Computed values

| Compound | Case | Functional | Remark | Result |
|---|---|---|---|---|
| sublimation La2(C5H4Me)4(OiPr)2(s) → La2(C5H4Me)4(OiPr)2(g) | molecular crystal, space group P21/c, 2 formula units per primitive cell, hypothetical packing copied from the Y analogue | r2SCAN+rVV10//rev-vdW-DF2 | the same calculation in rev-vdW-DF2 missed its lab check on differences between like compounds | static sublimation energy (no vibrations) 176.1 kJ/mol; sublimation enthalpy at 298 K (estimated as the static energy minus 2RT) 171.1 kJ/mol |
| the sublimation Ti2(C7H17N2O)4O2(s) → Ti2(C7H17N2O)4O2(g) (C7H17N2O has SMILES CN(C)CC([O-])CN(C)C) | molecular crystal, space group C2/c, 2 formula units per primitive cell, an ordered model of a disordered crystal | r2SCAN+rVV10//rev-vdW-DF2 | the same calculation in rev-vdW-DF2 missed its lab check on differences between like compounds | static sublimation energy (no vibrations) 206.3 kJ/mol; sublimation enthalpy at 298 K (estimated as the static energy minus 2RT) 201.3 kJ/mol |
| solid Fe2(acac)3(hfac)2 | molecular crystal, space group P-1, 2 formula units per primitive cell, an ordered model of a disordered crystal | rev-vdW-DF2 | this method missed its lab check on differences between like compounds; this functional's sublimation energies depend on the pseudopotentials | static sublimation energy (no vibrations) 163.1 kJ/mol; sublimation enthalpy at 298 K (estimated as the static energy minus 2RT) 158.1 kJ/mol; energy to separate the crystal into unrelaxed molecules 176.6 kJ/mol; energy change of a free molecule on relaxing from its shape in the crystal -13.5 kJ/mol |
| the sublimation 1/2 In2(C5H10N)2(Me)4(s) → InC7H16N(g) (C5H10N has SMILES [NH-]C1CCCC1) | molecular crystal, space group P21, hypothetical packing copied from the Al analogue | r2SCAN+rVV10//rev-vdW-DF2 | the same calculation in rev-vdW-DF2 missed its lab check on differences between like compounds; the real compound may be bridged, and far less volatile | static sublimation energy (no vibrations) 178.6 kJ/mol; sublimation enthalpy at 298 K 172.1 kJ/mol |
| solid La(C11H21Si2)3 (C11H21Si2 has SMILES C[Si](C)(C)c1cc[c-]([Si](C)(C)C)c1) | molecular crystal, space group P21/c, 4 formula units per primitive cell, hypothetical packing copied from the Y analogue | PBE0-D4//rev-vdW-DF2 | the same calculation in rev-vdW-DF2 missed its lab check on differences between like compounds | static sublimation energy (no vibrations) 152.8 kJ/mol; sublimation enthalpy at 298 K (estimated as the static energy minus 2RT) 147.9 kJ/mol; D4 dispersion part of the static sublimation energy 190.6 kJ/mol |
| solid Co(C12H28NSi2)2 (C12H28NSi2 has SMILES CC(C)(C)C(=C[Si](C)(C)C)[N-][Si](C)(C)C) | molecular crystal, space group C2/c, 2 formula units per primitive cell | rev-vdW-DF2 | this method missed its lab check on differences between like compounds; this functional's sublimation energies depend on the pseudopotentials | static sublimation energy (no vibrations) 146.2 kJ/mol; sublimation enthalpy at 298 K (estimated as the static energy minus 2RT) 141.3 kJ/mol; energy to separate the crystal into unrelaxed molecules 153.5 kJ/mol; energy change of a free molecule on relaxing from its shape in the crystal -7.3 kJ/mol |
| sublimation 1/2 Al2(CH2SiMe3)4(dmae)2(s) → AlC12H32NOSi2(g) (CH2SiMe3 has SMILES C[Si](C)(C)[CH2-]) | molecular crystal, space group C2/c, 2 formula units per primitive cell, hypothetical packing copied from the In analogue | PBE0-D4//rev-vdW-DF2 | the same calculation in rev-vdW-DF2 missed its lab check on differences between like compounds | static sublimation energy (no vibrations) 134.9 kJ/mol; sublimation enthalpy at 298 K (estimated as the static energy minus 2RT) 130.0 kJ/mol |
| HgI<sub>2</sub>(s) → HgI<sub>2</sub>(g) | layered structure, space group I41/amd, 8 formula units per primitive cell | rev-vdW-DF2 | this method missed its lab check on differences between like compounds; this functional's sublimation energies depend on the pseudopotentials | static sublimation energy (no vibrations) 86.2 kJ/mol; sublimation enthalpy at 298 K 82.6 kJ/mol |